At the MACE-MPA-0 (machine-learned potential) level, CoAgCuAl [Pmmm] shows a lowest optical phonon at the zone centre (negative if imaginary) of 96.15 cm⁻¹.